r²SCAN+rVV10 predicts that a 5-layer stack of WSe2 in AbA BcB CbC BcB CaC stacking (site letters run upward through the stack, cations lowercase and anions uppercase) (remark: not checked against measurements) has a mean electrostatic potential at layer 5's atoms minus layer 4's (from the bottom) of -53.6 mV and an electron transfer upward from layer 4 to layer 5 of 1.48 ×10¹² cm⁻².
r²SCAN ΔSCF on r²SCAN+rVV10 geometries gives a surface Ir atom (bonded to H and 9 Ir, and to Si of the adsorbate; 1.1 Å below the adsorbate-free surface's top heavy atom; one of 2 alike) beside reacted SiH3Cl (split into ClSi (on Ir and O), 2 × H (on Ir) and OH (with O from the slab, with no bond to the surface)) on Ir(111) with a quarter monolayer of O adsorbed at fcc hollows in a (2×2) pattern (coverage 0.98 × 10¹⁴ cm⁻²) (remark: its lab check passed, but had no case like this; other products may be lower) a core-level Ir 4f7/2 binding energy (from the Fermi level, calibrated to one measured line) of 60.71 eV, a core-level Ir 4f7/2 binding-energy shift (relative to the substrate's own line) of -0.10 eV, an initial-state part of the Ir 4f7/2 shift (relative to the substrate's own line) of -0.41 eV and a final-state (screening) part of the Ir 4f7/2 shift (relative to the substrate's own line) of 0.31 eV.
B3LYP-D4/C-PCM gives Si–N bond cleavage in Si(OH)<sub>3</sub>-N(CH<sub>3</sub>)<sub>2</sub> (a cluster model of SiCN) by F⁻ in aqueous solution (3 additional explicit H₂O, etchant at 1 mol L⁻¹, associative reaction path) (remark: this method missed its lab check; ωB97M-V's Si-N barriers are far below those from measured etch rates) a Gibbs energy rise at 25 °C (between the two points that set ωB97M-V's barrier) of 51.6 kJ/mol.
PBEsol on r²SCAN+rVV10 geometries gives an Y_Zr–V_O pair at the 180° domain wall lying in the (100) plane of the polar o-phase (Pca2₁) of ZrO<sub>2</sub> (with the tetragonal pattern reversed and the polar layers in register, charge +1, defect at (0, 0, 0) and (0.25, -0.25, 0.25) of the non-polar parent's cell, 3-fold O site, one defect per 51 Å² of wall) (remark: not checked against measurements; the defect changes its form as the wall passes; uncorrected for its images' field, which can attract the wall) a size of its energy difference between the two domains of 0.003 eV.
RPBE ΔSCF on r²SCAN+rVV10 geometries predicts that a Cl atom (in C3H7Cl2Si; bonded to Si, and to Cu of the surface) of reacted Si(nPr)Cl3 (split into C3H7Cl2Si (on Cu) and Cl (on Cu)) on Cu(111) (clean surface) (coverage 1.14 × 10¹⁴ cm⁻²) (remark: not checked against measurements; other products may be lower) has a core-level Cl 2p3/2 binding-energy shift (relative to Cl bonded to Si in gaseous Si(nPr)Cl3, after adding the adsorbate-free surface's work function) of -2.44 eV.
CCSD(T)//ωB97X-D3(BJ) predicts that the gas-phase DEA channel CH<sub>2</sub>FCHF<sub>2</sub> + e⁻ → CHF<sub>2</sub>⁻ + CH<sub>2</sub>F (parent molecule: 1,1,2-trifluoroethane) (remark: not checked against measurements) has a thermochemical threshold energy at 0 K of 3.30 eV.
ωB97M-V//ωB97X-D3(BJ) predicts that the gas-phase dissociation Ga(SMe)3⁺ → Ga(SMe)2⁺ + SMe (remark: not checked against measurements) has a dissociation energy at 0 K of 1.41 eV.
ωB97M-V//ωB97X-D3(BJ) gives the gas-phase dissociation Sb2 → Sb + Sb (parent molecule: diantimony) (remark: not checked against measurements) a bond dissociation energy at 0 K of 2.52 eV.
transition-state theory on rev-vdW-DF2//r²SCAN+rVV10 predicts that MoCl5 adsorbed on a full inhibitor layer of butylphosphonic acid (bound by BuPO3H2 → PC4H10O3* + ½ H2; 5.7 per nm²) on bare Ru(0001) slab (surface cell area 1.57 nm²) (remark: not checked against measurements; each molecule is taken to wait as the bound ion; the adsorbed precursor is ionized, so this holds only at about one per cell; the reference layer relaxed to a lower form; with estimated vibrations) has a Arrhenius activation energy of molecular desorption (400 °C) of 1.44 eV, a log10 of the rate constant of molecular desorption in s⁻¹ (250 °C) of 2.9, a log10 of the rate constant of molecular desorption in s⁻¹ (400 °C) of 6.1 and a log10 of the rate constant of molecular desorption in s⁻¹ (550 °C) of 8.0.
B2GP-PLYP-D3(BJ)//ωB97X-D3(BJ) gives the gas-phase ion-pair formation e⁻ + AlCl2(OtBu) → AlCl2⁻ + OtBu⁺ (rearranged) + e⁻ (remark: not checked against measurements) a thermochemical threshold energy at 0 K of 8.56 eV.
r²SCAN+rVV10 predicts that rutile TiO<sub>2</sub> with 1 Ti replaced by Si in a supercell of 8 formula units (fully relaxed, space group C2/m) (remark: not checked against measurements) has a mean bond length of Ti of 1.944 Å, a shortest bond of Ti of 1.873 Å, an effective coordination number of Ti of 5.8, a largest displacement of Ti from its ideal site of 0.15 Å, a mean bond length of Si of 1.807 Å and a shortest bond of Si of 1.780 Å.
B3LYP-D4/C-PCM with no outer waters predicts that [RuF5(H2O)]2- in aqueous media (octahedral coordination, spin doublet) has a O-H bond length of the most positive H of 0.973 Å, a zero-point energy of 88.7 kJ/mol and a coordination number of Ru of 6.